Calculated properties

With harmonic transition-state theory on RPBE//rev-vdW-DF2, we obtain for N2O* → N2* + O* on Mo(110) precovered with 1.8 CH2CHCHCH2/nm² (slab cell with a surface area of 1.12 nm²) (remark: the layer has a lower arrangement that the search missed; the layer rearranges into a higher form than its reference, and a lower one may exist; no saddle, as the path falls straight to the products) a log10 of the reverse rate coefficient in s⁻¹ per surface site at 300 °C, for unit coverages of the reacting species of -15.6 and a log10 of the probability of reaction per impinging gas molecule at 300 °C, provided the layer does not block it of 0.0.
Calculations on the reaction HCHO* → HCO* + H* on Ru(0001) precovered with 1.9 (MeCp) per nm² (1.59 nm² cell) with harmonic transition-state theory on RPBE//rev-vdW-DF2 (remark: an adsorbed state may be short-lived) yield a log10 of the reverse rate coefficient in s⁻¹ per surface site at 300 °C, for unit coverages of the reacting species of 7.9.